Simulation summary

Ga + Os system (two neutral atoms in free space), lowest electronic state found, the interaction energy over the bare nuclei's repulsion; scalar-relativistic r2SCAN (remark: not checked against measurements); screening function at r = 0.35 Å 0.0843; screening function at r = 0.4 Å 0.0654; screening function at r = 0.45 Å 0.0517; screening function at r = 0.5 Å 0.0413; screening function at r = 0.6 Å 0.0260; screening function at r = 0.7 Å 0.0166
clean (111) facet of Cu, reaction HfCp2Cl2 → Hf(C5H5)Cl2* + C5H5* (HfCp2Cl2 = dichlorobis(cyclopentadienyl)hafnium), 0.88 nm² cell, gas at 10 Pa; transition-state theory on optB88-vdW//r2SCAN+rVV10 (remark: r2SCAN+rVV10 missed its lab check on sticking probabilities; a higher saddle may lie on the way; crowded by its periodic images; the saddle covers only part of the step); E$_a$(from adsorbed state, 250 °C) in the Arrhenius rate law 1.15 eV; log10[k(250 °C)/s⁻¹] for the adsorbed precursor state reacting 1.4; log k$_b$ (base 10, backward reaction, s⁻¹) at 250 °C 2.9; log10 of the forward rate per site in s⁻¹ at 250 °C, ignoring the reverse reaction -3.7
gaseous tBuBr, name: tert-butyl bromide; PBE0-D3(BJ)//ωB97X-D3(BJ); vertical ionization potential 9.79 eV
second intermediate in the aqueous cleavage of the Al-O bond of Al(OH)2(H2O)-OSi(OH)3 (a cluster model of a silicate of Al) by NH3, 3 further explicit waters, etchant at 1 mol/L, a path on which the metal first binds the new group; at this point: with the bond whole and a new group other than water on the metal; ωB97M-V/SMD//B3LYP-D4; Wiberg bond order (WBO) of the aluminum–oxygen bond to the leaving group 0.30; intrinsic atomic orbital (IAO) charge on the Al center 1.48 e; q$_{IAO}$(leaving O) -0.86 e; Wiberg index of the Al–N bond just formed 0.36
self-trapped holes (peroxide, charge state +2) in amorphous In-Ga-O (In:Ga = 3:1), on atoms within a few Å of an O site at the top of the valence band, originally bonded to In at 2.01 Å, In at 2.09 Å, In at 2.11 Å; DFT (r2SCAN) (remark: a learned potential made the glass; not checked against measurements, and a related check on crystals missed; one site in one model); E$_{CBM}$ - E(0/2+) 1.08 eV; E(0/2+) - E$_{VBM}$ 0.19 eV
hydrogen interstitial defect in a-In-Ga-O, In/Ga = 1/2, mean over sites; DD-PBE0 (remark: a learned potential made the glass; not checked against measurements); smallest single-jump barrier for the proton to move to another O, charge +1 0.78 eV
gas-phase dissociative electron attachment e⁻ + SiMe3(OH) → SiMe3 + OH⁻; ωB97M-V//ωB97X-D3(BJ) (remark: not checked against measurements); thermochemical reaction threshold ΔE(0 K) 3.95 eV
Si$_2$ON$_2$ (Cmc2$_1$), Cd$_\text{Si}$; hybrid DFT (HSE06); PL band width W(300 K) for electron capture by the -1 state 0.65 eV
CH$_3$CH$_2$CH$_2$CH* on Ru(10-15); rev-vdW-DF2 (remark: this method missed its lab check); reaction energy of formation from gaseous CH$_4$ and gaseous H$_2$ 1.94 eV
Si, Ge$_\text{Si}$–Co$_\text{i}$ center, charge +1, spin 1, about C2v symmetry, nucleus: Si with 4 Si at 2.36 to 2.39 Å and 1 Co at 2.73 Å, 2.73 Å from the atom with the most spin; PBEsol on HSE06 geometries (remark: the isotropic part lacks core polarization); A$_{iso}$(²⁹Si) -6.22 MHz; axial spin-dipolar term b of the ²⁹Si A-tensor (A∥ = a$_{iso}$ + 2b) 1.13 MHz
InGaZnO$_4$ (P2/m), Ir$_\text{Ga}$, Ga and Zn ordered in rows, charge +2, atom: O with 1 Ir at 1.84 Å, 2 Zn at 2.08 to 2.09 Å and 1 Ga at 2.39 Å, 1.8 Å from the defect; HSE06 ΔSCF on r2SCAN geometries (remark: such values missed their lab check); O 1s core-level shift relative to the same site in the perfect crystal 2.15 eV; O 1s core-level binding energy shift relative to the average over O sites in the perfect crystal 2.21 eV
surface reaction CHOH* → COH* + H* on the Si-terminated IrSi(011) surface (axes b < a < c); harmonic transition-state theory on RPBE//rev-vdW-DF2; log10 of the forward rate constant in s⁻¹ at 200 °C 2.3; log10 of the forward rate constant in s⁻¹ at 300 °C 4.2; log10 of the forward rate constant in s⁻¹ at 400 °C 5.6; common logarithm of the rate constant of the back reaction in s⁻¹ per site, at 300 °C and unit coverages 4.6
one additional Li atom in an amorphous SiO$_2$ network carrying one OH group per six Si atoms, Fermi level at mid-gap; DD-PBE0 on r2SCAN geometries (remark: not checked against measurements; the glass is a bond-switching model); most stable charge state 1 e
amorphous In-Ga-Zn oxide (In:Ga:Zn = 1:3:2), Zn atom (bonded to 3 O; 1.51 Å from the defect) at an O vacancy (charge 0; the missing O was bonded to 1 In, 1 Ga and 1 Zn; nearest metals Zn at 1.5 Å, Ga at 1.6 Å, In at 2.5 Å, Ga at 3.1 Å and Ga at 3.1 Å); HSE06 on r2SCAN geometries (remark: such values missed their lab check; a learned potential made the glass; the sign means little, as η is near 1); nuclear quadrupole coupling constant C_Q of ⁶⁷Zn -21.8 MHz
substrate-free brookite-type TiO$_2$ film ((001) orientation, 2 cation layers), indexed on a 9.2 × 5.4 × 5.1 Å cell, bare; PBEsol on r2SCAN+rVV10 geometries (remark: not checked against measurements; the film left that phase as it relaxed, and what it became depends on the search; these methods wrongly put other TiO2 phases below rutile); energy relative to bulk rutile (P42/mnm) 444.3 meV per cation
CoSi2 (Fm-3m), fluorite-type structure, under a constant hydrostatic tension of 2 GPa, in tension along [111], other stresses relaxed, stress and strain counted from the hydrostatic state; RPBE; true tensile stress at 1% strain 2.05 GPa; true tensile stress at 2.5% strain 4.84 GPa; true tensile stress at 5% strain 8.28 GPa; true tensile stress at 6.2% strain 8.82 GPa; true tensile stress at 7.5% strain 9.01 GPa; true tensile stress at 8.8% strain 9.33 GPa
OH adsorbed on α-quartz SiO2(0001) with 9.7 geminal silanols per nm², coverage 0.70 per nm², intact; ωB97M-V//r2SCAN+rVV10 (remark: the same calculation in r2SCAN+rVV10 missed its lab check); adsorbate binding energy E$_b$ (more negative = stronger binding) -0.32 eV
Li + Ar system (two neutral atoms in free space), lowest electronic state found, relative to the separate atoms; scalar-relativistic Hartree-Fock (remark: not checked against measurements); potential energy of interaction with the atoms 2 Å apart 0.680 eV; potential energy of interaction with the atoms 2.2 Å apart 0.425 eV; potential energy of interaction with the atoms 2.4 Å apart 0.308 eV; potential energy of interaction with the atoms 2.6 Å apart 0.244 eV; potential energy of interaction with the atoms 2.8 Å apart 0.197 eV; potential energy of interaction with the atoms 3 Å apart 0.159 eV
freestanding HfO$_2$ thin film with (111) orientation and 5 cation layers derived from the R3 bulk structure, indexed on a 5.1 × 5.1 × 5.1 Å cell, with 1 × (F⁻ added on the positive face and O replaced by F on the negative face) per 44 Å² cell; r2SCAN+rVV10 (remark: not checked against measurements; it may have no barrier to the lower form; only metastable); tensile surface stress along the 7.13 Å in-plane lattice vector (compression negative) 1.21 N/m; surface stress perpendicular to the 7.13 Å cell edge (tensile positive) 0.73 N/m; absolute in-plane shear surface stress parallel to the 7.13 Å cell edge 0.20 N/m
wurtzite AlN co-doped with Mg (25% of cation sites) and Zr (25% of cation sites), stress-free, one quasi-random Al24Mg12Zr12N48 cell; hybrid DFT (HSE06) (remark: not checked against measurements); lattice parameter a 3.333 Å; c-axis lattice parameter 4.993 Å
polar orthorhombic (Pca2_1) ZrO$_2$, Sn on 6.25% of cation sites, uncompensated O vacancies on 1.56% of O sites, stress-free, one quasi-random Zr30Sn2O63 cell, single domain, axis 1 the long one and 3 along the polarization as counted from fluorite; DFT (PBEsol) (remark: not checked against measurements); piezoelectric stress constant e33 -1.54 C/m2; piezoelectric stress constant e31 -1.86 C/m2; piezoelectric stress constant e32 -1.97 C/m2; piezoelectric stress constant e15 -0.32 C/m2; piezoelectric stress constant e24 0.72 C/m2
theta-TaN (P-6m2), Mn on Ta's site; RPBE (remark: not checked against measurements); V$_{rel}$ -2.4 Å3; local magnetic moment on the solute atom 2.9 μB; ΔM$_{tot}$ (defective minus pristine cell) 2.2 μB; formation energy sensitivity to equibiaxial tensile strain in the (001) plane, ∂E$_{form}$/∂ε 30 meV/%; strain derivative of the defect formation energy under uniaxial tension along [100] 11 meV/%
a free-standing (0001) film of 3 cation layers cut from wurtzite (P63mc) ZnO, 2×2 cell, with 2 × (OH⁻ added on the positive face and H⁺ added on the negative face) per 36 Å² cell; LDA on r2SCAN+rVV10 geometries (remark: not checked against measurements; sensitive to the arrangement of H); vacuum level (VL) offset of the +P face with respect to the −P face -0.75 eV
BN (F-43m), Sc_B at the (111) intrinsic stacking fault, charge 0; PBEsol on r2SCAN geometries (remark: not checked against measurements); E$_{seg}$ at the site nearest the fault plane, negative for binding -0.666 eV
clean Si$_{0.25}$Ge$_{0.75}$(001)-(2×1), reaction PH3(g) → PH2* + H* (dissociative adsorption) at the two atoms of one dimer (bare Si and bare Si), 2.51 nm² cell; rev-vdW-DF2//r2SCAN+rVV10 (remark: r2SCAN+rVV10 missed its lab check on barriers; one random arrangement of the alloy); barrier height referenced to the adsorbed state 0.74 eV; apparent activation energy (TS relative to the separated reactants) -0.35 eV; barrier for the reverse reaction 1.68 eV
clean (110) facet of W, (cyclopentadienyl)trimethoxohafnium adsorbed on a full inhibitor layer of acetylacetone (enol) (bound by Hacac → C5H7O2* + ½ H2; 2.7 per nm²), 1.48 nm² cell; optB88-vdW//r2SCAN+rVV10 (remark: not checked against measurements); E$_{ads}$ of the molecule (negative = bound) -0.78 eV
Mo_Ir defect 3.8 Å below the Ir(100) surface; BEEF-vdW on rescaled rev-vdW-DF2 geometries (remark: the same calculation in rev-vdW-DF2 missed its lab check on pure metals; the real surface reconstructs, unlike this one); E$_f$(Mo_Ir) with respect to solid Mo and Ir -0.93 eV
α-Al$_2$O$_3$, P$_\text{O}$, net spin 1 μB at charge 0 and 0 μB at charge -1; hybrid DFT (HSE06) (remark: such barriers missed their lab check, and real ones can be far lower); classical thermal barrier for electron capture from the 1D configuration-coordinate model, starting charge state 0 1.35 eV; Marcus barrier for conduction-band electron capture by the 0 charge state 1.38 eV; hole capture barrier E$_b$ (classical, CCD, initial charge state q = -1) 2.49 eV; Marcus barrier for hole capture in charge state -1 2.17 eV
otherwise H-passivated 4H-SiC(000-1) surface with bilayer-high steps, reaction Si2H6(g) → SiH3* + SiH3* (dissociative adsorption; SiH3 goes to the C atom and SiH3 to the Si atom) at an atom of a step's edge and a top atom bonded to it (bare Si and bare C), 2.62 nm² cell; RPBE//r2SCAN+rVV10 (remark: not checked against measurements; other bonds change too; the product isn't quite the equation's); reaction energy ΔE, separated reactants → product -0.41 eV
post-reactive complex for HF + Si(OCH$_3$)(OSiH$_3$)$_3$ → CH$_3$OH + SiF(OSiH$_3$)$_3$ (gas phase), singlet; second reactant: a molecular model of a methoxy group; surface modeled: silica; PBE0-D3(BJ)//ωB97X-D3(BJ) (remark: not checked against measurements); H$_{rel}$ (298 K, separated reactants as zero) -60.3 kJ mol⁻¹
β-ZrF$_4$(100) plus one ZrF$_4$ formula unit, ligand transfer F* + Hacac → acac* + HF, which hands acac to the added Zr atom (originally bonded to 6 F), 1.54 nm² cell; r2SCAN+rVV10; zero-point correction to the adsorption energy before reaction 0.04 eV
bare Ru(0001) vs. a-Ta$_2$O$_5$ (4.7 OH/nm²), initial uptake of bis(ethylcyclopentadienyl)ruthenium after the inhibitor acetylacetone (enol) (100 Pa; a full layer wherever it stays), precursor at 10 Pa; transition-state theory on r2SCAN+rVV10 (no better than guessing on published processes) (remark: this method missed its lab check on sticking probabilities; first steps on ideal surfaces, not a film's selectivity; one patch of a glass that a learned potential made; the slab has a lower form; this approach missed its lab check on selectivity; uptake on Ru(0001) is rough); orders of magnitude by which uptake on Ru(0001) is faster than on Ta$_2$O$_5$ at 150 °C 16.1